Computed values

Cs2IrClBr5 [I4mm], (100) surface, 11.0 Å film by r²SCAN -> work function φ 6.06 eV
(101) In4PdY5 surface [No. 123], 6.9 Å thick film by PBEsol -> work function φ 3.61 eV
(110) L10 PtV surface, 13.2 Å thick film by r²SCAN -> work function φ 4.76 eV
(100) Pt5Rh surface [No. 65], 3.9 Å thick film by HSE12 -> work function φ 5.80 eV
Co2Fe [I4/mcm], (101) surface, 6.8 Å film by TASK -> work function φ 3.73 eV
(100) PdY3 surface [No. 62], 10.4 Å thick film by HSE06 -> work function φ 2.76 eV
(100) RuHf2Si2 surface [No. 127], 18.8 Å thick film by r²SCAN -> work function φ 4.15 eV
In2Al [Fddd], (010) surface, 7.2 Å film by HSE06 -> work function φ 4.08 eV
(11-20) Hf2C surface [No. 166], 8.1 Å thick film by PBEsol -> work function φ 3.28 eV
(100) Ni2PtCo3 surface [No. 12], 11.4 Å thick film by LDA -> work function φ 4.38 eV
(11-20) AlTi2C surface [No. 160], 9.1 Å thick film by EV93 -> work function φ 2.66 eV
(100) Ru4TiGe3 surface [No. 139], 4.2 Å thick film by HSE06 -> work function φ 4.69 eV